Simulation summary

PBEsol gives the point defect Y_C in zincblende silicon carbide (net charge +3, off-centre Y in the optimised geometry) (remark: from a small supercell, whose images affect the defect strongly) a distance from Y to Si (the 2 nearest Si among the neighbors of Y and of its starting site) of 2.46 Å, a stretching force constant between Y and Si (the 2 nearest Si among the neighbors of Y and of its starting site) of 13.1 eV/Å², a distance from Y to C (the 4 nearest C among the neighbors of Y and of its starting site) of 2.51 Å, a stretching force constant between Y and C (the 4 nearest C among the neighbors of Y and of its starting site) of 2.6 eV/Å², a distance from Y to Si (the 3rd to 4th nearest Si among the neighbors of Y and of its starting site) of 2.78 Å and a stretching force constant between Y and Si (the 3rd to 4th nearest Si among the neighbors of Y and of its starting site) of 6.2 eV/Å².